Calculated properties

compound & system & theory & remark & relaxation energy in charge state 0, from the equilibrium geometry of charge state -1 [eV] & SHR in charge state 0, from the geometry of charge state -1 & effective phonon energy at charge 0, 0/-1 configuration coordinate [meV] & relaxation energy in charge state -1, from the equilibrium geometry of charge state 0 [eV] & SHR in charge state -1, from the geometry of charge state 0 & effective phonon energy at charge -1, 0/-1 configuration coordinate [meV] \\
\hline
monoclinic hafnium dioxide & Pd_Hf, N↑ − N↓ equivalent to 0 μB at q = 0 and 1 μB at q = -1 & HISS & such values missed their lab check & 1.31 & 26 & 45 & 1.39 & 30 & 41 \\